Simulation summary

Ag2Pd4La (space group I4/mmm, no. 139), point defect Cu_{Ag}, 1 out of 8 by r²SCAN+D3(BJ)-ATM → energy of substitution 0.10 eV
GeSi4 (space group I41/amd), (101) surface, 11.5 Å film, hydrogen-capped by r²SCAN → IP 4.73 eV
Y8MgS4 (space group C2/m, no. 12), point defect C_{i} (q = 0), 26-atom supercell by PBEsol (remark: doubtful: it relaxed to a cell whose proportions differ from the given one's by over 8%) → density of electronic states g(E) within roughly 0.4 eV on either side of the Fermi level 0.698 states/eV per atom
Ta2Bi4O11 (space group P-1, no. 2), point defect S_{O} (site 4 of 11), 1 out of 22 by LDA (remark: doubtful: it includes the strain energy of another functional's geometry) → energy of substitution 2.97 eV
Ag3PS4 (space group Pmn21), Se substituting for Ag (site 1 of 2), 1 in 12 by PET-OMat-S+D3(BJ) (machine-learned potential) → energy of substitution 1.12 eV
ordered PbS0.4Se0.2Te0.4 (space group Imm2, no. 44) by HSE06 → computed band gap E_g 0.78 eV
InNb2Ti2, (010)-oriented film, around 11 Å in thickness, indices relative to the ordered structure's axes, outermost In exchanged for Ga by r²SCAN (remark: doubtful: the cells may be in different spin or electronic states, so their differences needn't come from the stated change) → density of electronic states g(E) within roughly 0.2 eV on either side of the Fermi level 0.914 states/eV per atom
Ca2Pt3Sn (space group R-3m), Au substituting for Pt, 1 in 12 by optB88-vdW (remark: doubtful: it includes the strain energy of another functional's geometry) → energy of substitution 0.65 eV
CaPt3Al2 (space group P6/mmm) by vdW-DF2 → G_H 51.78 GPa, Young's modulus E in the Hill approximation 134.2 GPa, elastic constant C11 170.3 GPa, elastic constant C12 59.11 GPa, elastic constant C13 82.50 GPa, elastic constant C33 208.7 GPa
GaPd2LaMg (space group I-4m2, no. 119), point defect Si_{Ga}, 1 out of 5 by SG4 → energy of substitution -0.09 eV
Rh2RuZr3 (space group P-3m1, no. 164) by HSE06 → density of electronic states g(E) within roughly 0.4 eV on either side of the Fermi level 0.700 states/eV per atom
Bi2AsTe (space group R-3m, no. 166) by PBEsol (remark: doubtful) → density of electronic states g(E) within roughly 0.2 eV on either side of the Fermi level 0.578 states/eV per atom, mean carrier speed at the Fermi energy 9.424 10⁵ m/s
HgCd2S2Se(010) surface (space group Imm2, no. 44), 8.4 Å thick by HSEsol (remark: doubtful: it includes the strain energy of another functional's geometry) → surface formation energy 0.34 J m-2
Au3PdLa2Ge4 (space group C222, no. 21), point defect Cu_{Au} (4-fold site), 1 out of 9 by PET-OMAD-S (machine-learned potential) → energy of substitution 0.23 eV
ScLaP2(11-20) surface (space group R-3m, no. 166), 11.9 Å thick by WC → density of electronic states g(E) within roughly 0.2 eV on either side of the Fermi level 0.258 states/eV per atom
Tl3Rb2KI6 (space group C2/m, no. 12) by WC → CBM effective mass 0.41 m_e
Pb3S2Se(010) surface (space group P2_1/m, no. 11), 4.2 Å thick by WC → IP 4.69 eV
Zn2CdS3 (space group Cm, no. 8), point defect Al_{Cd} (site 2 of 2), 1 out of 6 by r²SCAN → cell length a 14.55 Å, b-axis lattice constant 3.900 Å, lattice parameter c 9.361 Å, avg. dopant–NN distance (4 neighbors) 2.277 Å, relative change in mean atomic volume -0.520 %
BaSrSn2F12 (space group R-3m) by HSE06 → computed band gap E_g 7.38 eV
Pb2MgSSe2 (space group Imm2, no. 44) by rSCAN → computed direct band gap 1.462 eV
InPd2Th2(100) surface (space group P4/mbm, no. 127), 11.7 Å thick by PBEsol → surface formation energy 1.65 J m-2
PbHgTe2 (space group P4/mmm, no. 123) by PET-OMat-S (machine-learned potential) → bulk modulus 42 GPa
Ti2Co3Al (space group Cmmm) by r²SCAN+rVV10 → computed band gap E_g 0.00 eV
CoMn3 (space group P4/mmm, no. 123) by SevenNet-l3i5 (machine-learned potential) (remark: doubtful: it relaxed to a cell whose proportions differ from the given one's by over 8%; without LO-TO splitting) → highest Γ-point phonon frequency 358 cm^-1
Sn6Ru4Ca(001) surface (space group I-42m, no. 121), 9.8 Å thick by r²SCAN → surface formation energy 1.47 J m-2
YIn6GaN8 (space group P-42m), neutral Y-on-In antisite (site 2 of 3), 32-atom cell, from the pure elements by MACE-MPA-0 (machine-learned potential) → energy of formation -2.60 eV
Ru2CaC2 (space group I4/mmm, no. 139), point defect Ca_{Ru} (q = 0), 25-atom supercell by HSE06 → density of electronic states g(E) within roughly 0.4 eV on either side of the Fermi level 0.239 states/eV per atom
FeScGe (space group P4/nmm, no. 129), point defect Sc_{Ge} (q = 0), supercell size: 24 atoms, reference: pure elements by r²SCAN+rVV10 → energy of formation 3.48 eV
Sc2ZnAl2 (space group P4/mbm), Sn substituting for Al, 1 in 16 by r²SCAN → energy of substitution -0.13 eV
MgGeSbAs (space group I212121) by HSE06 → cell length a 6.103 Å, b-axis lattice constant 6.246 Å, lattice parameter c 11.65 Å, ρ_calc 4.392 g cm⁻³, average nearest-neighbour interatomic distance 2.552 Å, average distance from Sb to its 4 nearest neighbors 2.702 Å
Al12Sr (space group C2/m, no. 12), point defect Ga_{Al} (site 3 of 3), 1 out of 24 by PBEsol → density of electronic states g(E) within roughly 0.4 eV on either side of the Fermi level 0.419 states/eV per atom
TaHf3S4Se4 (space group Cm, no. 8), point defect Se_{S} (q = 0) (site 2 of 4), 24-atom supercell by SCAN+rVV10 → density of electronic states g(E) within roughly 0.4 eV on either side of the Fermi level 0.262 states/eV per atom